First-principles data

Re (P6<sub>3</sub>/mmc), shear plane (0001), shear direction [2-1-10], remaining stresses zero by PBEsol (remark: in r2SCAN the structure is unstable, or nearly so, even before it's strained) => Cauchy shear stress τ under 15.8% shear deformation 18.0 GPa, Cauchy shear stress τ under 17.5% shear deformation 17.1 GPa
nitrogen–oxygen-vacancy complex in the vicinity of the Ge(001)–Al<sub>2</sub>O<sub>3</sub> interface, 0.4 Å into the amorphous Al<sub>2</sub>O<sub>3</sub> from interface 1, the upper (001) face of germanium against Al<sub>2</sub>O<sub>3</sub> by HSE06 (remark: one site in one model; not checked against measurements) => energy change on passivation, with atoms exchanged with N<sub>2</sub> molecules and the Fermi level at the centre of the germanium band gap (negative if energy is released) -0.14 eV, defect passivation energy with NH<sub>3</sub> as the reactant and 3/2 H<sub>2</sub> as the byproduct (Fermi energy at the center of the germanium bandgap, negative if exothermic) 0.97 eV
SiO<sub>2</sub>(101) (α-cristobalite, 4.9 single silanols/nm²), band of the symmetric N-H stretch of weakly hydrogen-bonded NH2 bonded to N (mixed with the N-H stretch of NH bonded to Mo and N; one mode per cell) at the reacting site after the step O-MoCl4* + N2H4 → O-MoCl3(NHNH2)* + HCl (earlier: MoCl5 binds at O-H and loses Cl as HCl), lateral cell size 1.6 nm² by r²SCAN+rVV10 (remark: such values missed their lab check in r2SCAN+rVV10; the product may have lower forms) => harmonic frequency ω 3427 1/cm, vibrational wavenumber in the harmonic approximation with hydrogen exchanged for deuterium 2474 1/cm
In vacancy with added H near the amorphous HfO<sub>2</sub>/amorphous In<sub>2</sub>O<sub>3</sub> interface, a-In<sub>2</sub>O<sub>3</sub> side of interface 1, d = 0.8 Å by HSE06 (remark: one site in one model; shallow levels aren't counted; includes a wider rearrangement of the stack) => equilibrium trap charge state with E<sub>F</sub> at E<sub>v</sub> of a-In<sub>2</sub>O<sub>3</sub> 3 e, charge state of lowest formation energy at the conduction band minimum of amorphous In<sub>2</sub>O<sub>3</sub> -2 e
Cu substituting for Si at the coincidence interface of B20 CoSi(001) with Ta-terminated WC-type TaN(0001), substituting for Si 1.3 Å from the interface plane, one solute atom per 1.54 nm², matched at 8:21 surface cells, rotated by 0°, TaN strained by -0.5% and -1.5% by r2SCAN (remark: not checked against measurements; an idealized interface, with no sites tried inside the TaN; r2SCAN probably overstates its magnetism; the host has moments that may be an artifact; the interface was relaxed in a higher electronic state) => solute segregation energy, referenced to a substitutional site in bulk CoSi (negative values favour segregation) -0.85 eV
beta-Si3N4 (P63/m), Tc on Si's site, charge 0, spin 1/2, about Cs symmetry, nucleus: Si with 4 N at 1.71 to 1.75 Å, 3.27 Å from the atom with the most spin, mean of 2 alike by HSE06 (remark: the isotropic part lacks core polarization) => ²⁹Si isotropic hyperfine coupling constant -23.0 MHz, b(²⁹Si) (A∥ = a + 2b) -1.72 MHz
Si<sub>2</sub>Cl<sub>6</sub>/CoSi(100) adsorption system (Co/Si-terminated, 3.4 PF<sub>3</sub>/nm² preadsorbed), simulation cell of 1.17 nm² in the surface plane by rev-vdW-DF2 => nearest-neighbor distance from adsorbate Si to surface Si 2.44 Å, nearest surface Co distance from adsorbate Cl 2.25 Å, longest intra-adsorbate Cl-Si bond length 2.40 Å, d(Si–Si) in the adsorbate 2.40 Å
Si(100)-(2×1), with one H on each dimer atom, then modified (H replaced by I: 1.7 per nm²), recoil ejection of I from the surface, kick along the outward normal to the I atom, which has 1 I-Si bond to the surface and is outermost, 1.18 nm² cell at 0 K, one trajectory after a recoil of 4.348 eV by r²SCAN molecular dynamics => peak retarding force on the recoiling iodine atom 1.96 eV/Å, height of the I atom above its initial position when the force peaks 0.91 Å, polar angle of the outgoing velocity as the I comes free 21 degrees, kinetic energy of I parallel to the surface at the moment of escape 0.09 eV, E<sub>kin</sub> of the slab at the instant the ejected I clears the surface 0.47 eV, largest displacement of any substrate atom when the iodine atom breaks free of the surface 0.29 Å
aqueous-phase scission of the yttrium–oxygen bond in Y(OH)<sub>2</sub>(H<sub>2</sub>O)-OY(OH)<sub>2</sub>(H<sub>2</sub>O) (a molecular model for Y<sub>2</sub>O<sub>3</sub>) by the F⁻ ion, extra explicit waters: 3, etchant: 1 M, path: new group binds to the metal first by LC-ωPBE-D3(BJ)/SMD//B3LYP-D4 (remark: this method missed its lab check; the change with temperature is unreliable; rough, as its top isn't a saddle; the metal has fewer neighbors than in many solids, so may react far more easily than its film; the metal may hold too few waters; ωB97M-V's barriers on metals are below measured ones; forms with a further bridge, which can be much lower, were left out) => decadic logarithm of the Eyring–Polanyi rate per bond in s⁻¹ at 80 °C with etchant at 1 mol dm⁻³ 8.9
ligand exchange [Zr(OH)<sub>4</sub>(H<sub>2</sub>O)<sub>2</sub>] + C<sub>4</sub>H<sub>6</sub>O<sub>5</sub> → [Zr(C<sub>4</sub>H<sub>4</sub>O<sub>5</sub>)(OH)<sub>2</sub>(H<sub>2</sub>O)<sub>2</sub>] + 2 H<sub>2</sub>O in water, ligand, in any protonation state: L-malate by PBE0-D3(BJ)/SMD//B3LYP-D4 with no outer waters (remark: not checked against measurements, and ωB97M-V/SMD's mean absolute error on binding constants is 9.3 log units) => log K at 25 °C 9.9
GeTe (R3m), polar rhombohedral structure, in compression along [10-10], other stresses relaxed by r2SCAN => ε<sub>trans</sub> along [-12-10] at ε<sub>axial</sub> = −0.8% 0.2 %, ε<sub>trans</sub> along [-12-10] at ε<sub>axial</sub> = −2% 0.5 %, ε<sub>trans</sub> along [-12-10] at ε<sub>axial</sub> = −4% 1.1 %, ε<sub>trans</sub> along [-12-10] at ε<sub>axial</sub> = −6% 1.7 %, ε<sub>trans</sub> along [-12-10] at ε<sub>axial</sub> = −8% 2.3 %
reaction 2/3 ScSi(s) + SiH2I2(g) → 2/3 ScI3(s) + 5/3 Si(s) + H2(g) by r²SCAN+rVV10//rev-vdW-DF2 (remark: not checked against measurements) => ZPE-uncorrected reaction energy (electronic energies only) -2.12 eV, ΔG<sub>rxn</sub> (200 °C, each gas at 1 bar) -1.83 eV, ΔG<sub>rxn</sub> (300 °C, each gas at 1 bar) -1.77 eV, ΔG<sub>rxn</sub> (400 °C, each gas at 1 bar) -1.72 eV